We ran GGA-PBEsol on HfRuPdGa (I$\bar{4}$m2, tetragonal) and found that its C13 is 164.4 GPa, its C33 is 269.7 GPa, its C44 is 88.60 GPa, its intraband plasma frequency ω$_p$ (isotropic average) is 4.754 eV, its in-plane Drude plasma frequency is 1.794 eV and its free-carrier plasma energy in the c direction is 7.833 eV.
When SiBiSe$_3$ (P$\bar{3}$1m, trigonal) is calculated with DFT-LDA, the C13 is 13.36 GPa, the C33 is 30.57 GPa, the C44 is 8.79 GPa and the polycrystalline Poisson's ratio ν (Hill average) is 0.291.
We ran GGA-PBEsol on HfZr2O6 (P-31m) and found that its C13 is 145.4 GPa, its C33 is 233.7 GPa, its C44 is 131.2 GPa, its polycrystalline Poisson's ratio ν (Hill average) is 0.285, its isotropic aggregate V$_P$ is 7.081 km s⁻¹ and its isotropic aggregate V$_S$ is 3.880 km s⁻¹.
When BeCd$_4$Se$_5$ (I$\bar{4}$, tetragonal) is calculated with GGA-PBEsol, the C13 is 48.41 GPa, the C33 is 74.36 GPa, the C44 is 27.74 GPa, the polycrystalline Poisson's ratio ν (Hill average) is 0.341, the isotropic aggregate V$_P$ is 3.852 km s⁻¹ and the isotropic aggregate V$_S$ is 1.890 km s⁻¹.
When Zr$_2$TiSn (P4/mmm, tetragonal) is calculated with GGA-PBEsol, the C13 is 110.4 GPa, the C33 is 148.0 GPa, the C44 is 77.79 GPa, the intraband plasma frequency ω$_p$ (isotropic average) is 3.606 eV, the in-plane Drude plasma frequency is 3.516 eV and the free-carrier plasma energy in the c direction is 3.779 eV.
We ran HSE on CsCu3SSe (P3m1) and found that its C13 is 10.13 GPa, its C33 is 16.36 GPa, its C44 is 10.05 GPa, its polycrystalline Poisson's ratio ν (Hill average) is 0.285, its isotropic aggregate V$_P$ is 2.377 km s⁻¹ and its isotropic aggregate V$_S$ is 1.303 km s⁻¹.
When SnSiO$_3$ (R$\bar{3}$, rhombohedral) is calculated with GGA-PBEsol, the C13 is 7.74 GPa, the C33 is 23.34 GPa, the C44 is 18.47 GPa, the polycrystalline Poisson's ratio ν (Hill average) is 0.183, the isotropic aggregate V$_P$ is 4.610 km s⁻¹ and the isotropic aggregate V$_S$ is 2.873 km s⁻¹.
When Sc$_2$AsS (R$\bar{3}$m, rhombohedral) is calculated with GGA-PBEsol, the C13 is 68.02 GPa, the C33 is 160.5 GPa, the C44 is 83.76 GPa, the intraband plasma frequency ω$_p$ (isotropic average) is 4.956 eV, the in-plane Drude plasma frequency is 4.862 eV and the free-carrier plasma energy in the c direction is 5.139 eV.
We ran GGA-PBEsol on InPbSb$_2$ (R$\bar{3}$m, rhombohedral) and found that its C13 is 47.94 GPa, its C33 is 66.68 GPa, its C44 is 36.34 GPa, its polycrystalline Poisson's ratio ν (Hill average) is 0.340, its isotropic aggregate V$_P$ is 3.139 km s⁻¹ and its isotropic aggregate V$_S$ is 1.544 km s⁻¹.
We ran HSE on Hf$_2$LiIn (P4/mmm, tetragonal) and found that its C13 is 79.29 GPa, its C33 is 118.1 GPa, its C44 is 69.72 GPa, its polycrystalline Poisson's ratio ν (Hill average) is 0.294, its isotropic aggregate V$_P$ is 3.819 km s⁻¹ and its isotropic aggregate V$_S$ is 2.063 km s⁻¹.
When LuTaC2 (R-3m) is calculated with GGA-PBEsol, the C13 is 126.2 GPa, the C33 is 438.3 GPa, the C44 is 189.7 GPa, the intraband plasma frequency ω$_p$ (isotropic average) is 3.368 eV, the in-plane Drude plasma frequency is 3.295 eV and the free-carrier plasma energy in the c direction is 3.510 eV.
When Na$_2$TlPBr$_6$ (R$\bar{3}$, rhombohedral) is calculated with GGA-PBEsol, the C13 is 8.12 GPa, the C33 is 16.62 GPa, the C44 is 7.54 GPa, the polycrystalline Poisson's ratio ν (Hill average) is 0.271, the isotropic aggregate V$_P$ is 2.445 km s⁻¹ and the isotropic aggregate V$_S$ is 1.371 km s⁻¹.
When GeSi$_9$ (I$\bar{4}$, tetragonal) is calculated with GFN1-xTB (tight binding), the C13 is 59.99 GPa, the C33 is 126.7 GPa, the C44 is 56.01 GPa, the polycrystalline Poisson's ratio ν (Hill average) is 0.267, the calculated Vickers hardness (empirical relation) is 6.864 GPa and the isotropic aggregate V$_P$ is 7.666 km s⁻¹.
When NiNbAl$_2$ (P4/mmm, tetragonal) is calculated with GGA-PBEsol, the C13 is 116.8 GPa, the C33 is 238.5 GPa, the C44 is 116.8 GPa, the polycrystalline Poisson's ratio ν (Hill average) is 0.266, the isotropic aggregate V$_P$ is 6.792 km s⁻¹ and the isotropic aggregate V$_S$ is 3.834 km s⁻¹.
We ran GGA-PBEsol on ScTiCuGa (P4mm, tetragonal) and found that its C13 is 106.1 GPa, its C33 is 137.6 GPa, its C44 is 76.87 GPa, its intraband plasma frequency ω$_p$ (isotropic average) is 2.821 eV, its in-plane Drude plasma frequency is 3.031 eV and its free-carrier plasma energy in the c direction is 2.346 eV.
When KLi$_2$P (R$\bar{3}$m, rhombohedral) is calculated with GGA-PBEsol, the C13 is 0.56 GPa, the C33 is 35.97 GPa, the C44 is 6.87 GPa, the polycrystalline Poisson's ratio ν (Hill average) is 0.205, the isotropic aggregate V$_P$ is 5.385 km s⁻¹ and the isotropic aggregate V$_S$ is 3.278 km s⁻¹.